| crystal | symmetry | case | method | result |
|---|---|---|---|---|
| orthorhombic Al3In5Sb8 | Amm2 | P substituting for Sb (PSb) (site 4 of 6), 1 in 16 | LDA | calculated gap between filled and empty levels 0.072 eV |
| hexagonal Zn3S2Se | P6_3mc | Ga substituting for Zn (GaZn) (next to 3 S and 1 Se), 1 in 24 | PBEsol+D3(BJ) | calculated widest gap near the Fermi level 1.051 eV; calculated gap between filled and empty levels 0.000 eV |